Calculated properties

Calculations on SnGeSi10 in Pm with revPBE (remark: doubtful: it includes the strain energy of another functional's geometry) yield an E_mix (ref. GeSi₅ and SnSi₅, both P2/m) of -0.402 meV per atom.